Ti2NbRu (P4/mmm), Mössbauer signal from 99Ru nuclei by r2SCAN meta-GGA -> Ru isomer shift δ (vs. Ru metal) 0.05 mm/s, nuclear quadrupole coupling constant of ruthenium -0.07 mm/s, ruthenium electric field gradient (V_zz) -0.96 ×10²¹ V/m², quadrupole asymmetry parameter for ruthenium 0.00
RuRh2Au (P4/mmm), Mössbauer signal from 99Ru nuclei by r2SCAN meta-GGA -> Ru isomer shift δ (vs. Ru metal) 0.00 mm/s, nuclear quadrupole coupling constant of ruthenium -0.18 mm/s, ruthenium electric field gradient (V_zz) -2.33 ×10²¹ V/m², quadrupole asymmetry parameter for ruthenium 0.00